a hydrogen-like model (on r2SCAN+rVV10's band mass) predicts that P on S's site in MoS2 [P63/mmc] (remark: a hydrogen-like estimate) has a depth of the deepest CTL from the closest band edge of 0.09 eV and a phosphorus acceptor ionization energy of 0.09 eV.
r2SCAN+rVV10, against HSE06's band edges gives interstitial H in Ag2CdSiTeSe3 [Cm] a depth of the deepest CTL from the closest band edge of 0.55 eV, a position of the defect's donor level below E_CBM of 0.55 eV, an acceptor level above the VBM of 0.66 eV and a H⁺ interstitial formation energy at the valence band edge of 0.96 eV.
a hydrogen-like model (on r2SCAN+rVV10's band mass) gives interstitial H in ordered Hg0.5Cd0.5Te [P-4m2] (remark: a hydrogen-like estimate) a depth of the deepest CTL from the closest band edge of 0.00 eV and a position of the defect's donor level below E_CBM of 0.00 eV.
r2SCAN, against HSE06's band edges gives interstitial Mg in indium disilicate [C2/m] a depth of the deepest CTL from the closest band edge of 1.17 eV.
r2SCAN+rVV10, against HSE06's band edges predicts that interstitial H in AgCu3In4Te8 [P1] has a depth of the deepest CTL from the closest band edge of 0.42 eV, a position of the defect's donor level below E_CBM of 0.42 eV, an acceptor level above the VBM of 0.58 eV and a H⁺ interstitial formation energy at the valence band edge of 1.40 eV.
r2SCAN, against HSE06's band edges predicts that interstitial Co in Ag2ZnIn2S5 [Cm] has a depth of the deepest CTL from the closest band edge of 0.58 eV.
r2SCAN+rVV10, against HSE06's band edges gives interstitial H in Nd3Se2I5 [Pnma] (remark: 4f levels left out) a depth of the deepest CTL from the closest band edge of 1.26 eV, a position of the defect's donor level below E_CBM of 1.26 eV, an acceptor level above the VBM of 1.54 eV and a H⁺ interstitial formation energy at the valence band edge of 0.45 eV.
r2SCAN+rVV10, against HSE06's band edges predicts that interstitial H in cotunnite (lead(II) chloride) [Pnma] has a depth of the deepest CTL from the closest band edge of 1.80 eV, a position of the defect's donor level below E_CBM of 1.80 eV, an acceptor level above the VBM of 3.01 eV and a H⁺ interstitial formation energy at the valence band edge of -0.95 eV.
r2SCAN+rVV10, against HSE06's band edges predicts that interstitial H in TbSeBr [Pmmn] (remark: 4f levels left out) has a depth of the deepest CTL from the closest band edge of 1.40 eV, a position of the defect's donor level below E_CBM of 1.40 eV, an acceptor level above the VBM of 1.79 eV and a H⁺ interstitial formation energy at the valence band edge of 0.14 eV.
r2SCAN, against HSE06's band edges predicts that interstitial Mn in β-TaON [P21/c] has a depth of the deepest CTL from the closest band edge of 1.14 eV.
a hydrogen-like model (on r2SCAN+rVV10's band mass) gives Zn incorporated on the Ga sublattice in CuAu-ordered In0.5Ga0.5Sb (remark: a hydrogen-like estimate) a depth of the deepest CTL from the closest band edge of 0.02 eV and a zinc acceptor ionization energy of 0.02 eV.
r2SCAN, against HSE06's band edges predicts that interstitial Mg in orthorhombic zinc tantalate has a depth of the deepest CTL from the closest band edge of 0.41 eV.
r2SCAN, against HSE06's band edges predicts that Cd on Ga's site in InGa3N4 [Cm] has a depth of the deepest CTL from the closest band edge of 0.45 eV and a cadmium acceptor ionization energy of 0.45 eV.
r2SCAN, against HSE06's band edges gives Na incorporated on the Sr sublattice in Sr5Au2O8 [I4/mmm] a depth of the deepest CTL from the closest band edge of 0.53 eV and a dopant acceptor ionization energy E_A − E_V of 0.53 eV.
r2SCAN+rVV10, against HSE06's band edges gives interstitial H in Cs2NaAsBr6 [Fm-3m] a depth of the deepest CTL from the closest band edge of 1.28 eV, a position of the defect's donor level below E_CBM of 1.28 eV, an acceptor level above the VBM of 1.92 eV and a H⁺ interstitial formation energy at the valence band edge of 0.02 eV.
r2SCAN+rVV10, against HSE06's band edges predicts that interstitial H in C4P2F12 [P-1] has a depth of the deepest CTL from the closest band edge of 2.13 eV, a position of the defect's donor level below E_CBM of 3.85 eV, an acceptor level above the VBM of 3.01 eV and a H⁺ interstitial formation energy at the valence band edge of -0.31 eV.
r2SCAN+rVV10, against HSE06's band edges predicts that As incorporated on the Se sublattice in Nd5AgSe8 [I-4] (remark: 4f levels left out) has a depth of the deepest CTL from the closest band edge of 0.76 eV, a position of the defect's donor level below E_CBM of 1.37 eV and a dopant acceptor ionization energy E_A − E_V of 0.76 eV.
r2SCAN, against HSE06's band edges gives Cu incorporated on the Zr sublattice in Pb8Zr5Ti3O24 [Pm] a depth of the deepest CTL from the closest band edge of 1.26 eV, a defect emission peak energy of 0.81 eV and a classical carrier capture barrier ΔE_b of 0.11 eV.
r2SCAN+rVV10, against HSE06's band edges predicts that S on Cl's site in Mg(ClO4)2·2H2O [C2/m] has a depth of the deepest CTL from the closest band edge of 1.82 eV, an acceptor level above the VBM of 1.82 eV, a classical carrier capture barrier ΔE_b of 2.01 eV and an acceptor-related photoluminescence band maximum ħω_max of 4.01 eV.